formula	symmetry	system	method	remark	result
delafossite silver indium oxide	-	Zr_In, site fraction 1/7	rev-vdW-DF2	doubtful: it includes the strain energy of another functional's geometry	substitution energy -4.8 eV
Ti₅Ru₆Sb	Immm, no. 71	neutral Vac_Ti (site 3 of 3), 24-atom simulation cell, with respect to the elemental phases	r²SCAN+SOC	doubtful: it includes the strain energy of another functional's geometry	formation energy E_f 3.9 eV
Hf₃ZrIr₂Ga₆	R3m, no. 160	-	DFT (r2SCAN)	-	V/N 16 Å³ per atom
Cu₃In	P6₃/mmc, no. 194	(0001) facet, 6.4 Å thick film	DFT (r2SCAN)	-	surface formation energy 1.1 J/m2
ordered Hf₀.₅Ti₁.₅C	P6₃/mmc, no. 194	neutral Hᵢ, cell size N_atoms = 48	DFT (r2SCAN)	-	maximum atomic displacement in the host lattice 0.052 Å
CuBi	Pmma, no. 51	-	BEEF-vdW	-	density of states within about 0.2 eV of the Fermi energy 0.326 states/eV per atom
BaCoSi₂	Pmmn, no. 59	-	DFT (r2SCAN)	-	E_form -0.5 eV/atom
Gd₃FeAlS₇	P6₃, no. 173	neutral Fᵢ, cell size N_atoms = 24	ωB97X	doubtful: the run may have ended in a false, metastable or unconverged electronic or spin state	calculated largest Eg near the Fermi energy 6.109 eV; calculated HOMO-LUMO energy gap ΔEHL 6.109 eV; total magnetic moment per cell 43 Bohr magnetons